First-principles data

* IrCu2 [C2/m]: DFT (LDA) computed bandgap 0.00 eV
* Zr3Co [Cmcm], +1.5% shear strain between [010] and [001]: EAM (force field) (remark: doubtful: it relaxed to a cell whose proportions differ from the given one's by over 8%) lowest optical phonon frequency at Γ (imaginary shown as negative) 73.89 1/cm
* Cu4AgIn [Cmmm]: hybrid DFT (HSE06) (remark: without LO-TO splitting) highest optical phonon frequency at Γ 200 1/cm
* cubic pyrochlore Ca2Ta2O7: DFT (r2SCAN) (remark: without LO-TO splitting) highest optical phonon frequency at Γ 911 1/cm
* AgAl [I41/amd]: r²SCAN-L (remark: doubtful) average electron speed at the Fermi level 8.958 10⁵ m/s
* Sc2In2GaN5 [R-3m]: HLE17 hole conductivity effective mass (directional harmonic mean) 0.741 mₑ
* CaAgSeI [R-3m]: r²SCAN+D3(BJ) hole conductivity effective mass (directional harmonic mean) 0.954 mₑ
* Sc2MoAl2Ga [C2/m]: optB86b-vdW electronic DOS in a window of about ±0.4 eV centered on the Fermi energy 0.735 states/eV per atom